Calculated properties

Calculations on the reaction O-H* + Hf(NO3)4 → O-Hf(NO3)3* + HNO3 at a full inhibitor layer of bis(dimethylamino)dimethylsilane (bound by SiMe2(NMe2)2 + H* → SiC4H12N* + C2H7N; 1.7 per nm²), less one molecule per cell, on amorphous HfO2 surface bearing 6.7 OH groups per nm² (1.19 nm² cell, gas at 10 Pa) with transition-state theory on r2SCAN+rVV10 (remark: not checked against measurements; from a constrained structure, not a true saddle; one patch of a glass that a learned potential made; other bonds change too; with estimated vibrations) yield a log10 of the net turnover frequency in s⁻¹ at 150 °C, neglecting competing reactions of 4.1, a log10 of the net turnover frequency in s⁻¹ at 250 °C, neglecting competing reactions of 4.0 and a log10 of the net turnover frequency in s⁻¹ at 350 °C, neglecting competing reactions of 4.0.